Ag₂CdSnTe₃S (space group Cm, monoclinic), (010)-oriented surface, outermost layer CdSnTeS, subsurface Ag and, on the other side, outermost layer Ag, subsurface 2 Te
functional: r2SCAN+rVV10
mean E_surf: 0.48 J/m²
mean direction-averaged surface stress (tensile positive): 0.8 N/m

Cd₄Al₆MoO₁₆ (space group I4̄3m, cubic), interstitial H atom, defect formation energy minimized over growth conditions
functional: r2SCAN with HSE06 band edges
E_form at the VBM (q = +1): -2.62 eV
E_form at the VBM (q = -1): 5.75 eV

Ruddlesden–Popper NaPrTiO₄, (101)-oriented surface, outermost layer O (out of TiO), subsurface Ti (out of TiO) and 2 O, from the bulk band edges
functional: r²SCAN
remark: 4f levels left out
ionization potential (IP): 5.49 eV

CuAu-I ordered InGaAs₂ (space group P4̄m2, tetragonal), vacancy-Si pair (V_{As}–Si_{In}), chemically ordered alloy
functional: HSE06
binding energy Eb (Si_{In}⁺ + V_{As}⁺ -> (Si_{In}-V_{As})²⁺, energy released on pairing): -0.72 eV